First-principles data

r²SCAN predicts that a neutral vacancy on the rhodium sublattice (V_Rh) (11-fold site) in Rh₆HfGe₃P [P-6m2, No. 187] (simulation box of 33 atoms) has a density of states within about 0.4 eV of the Fermi level of 0.423 states/eV per atom. AM05 predicts that Pb substituting for Au in Nb3Au2 [I4/mmm] (1 in 10) has a density of states within about 0.4 eV of the Fermi level of 0.596 states/eV per atom.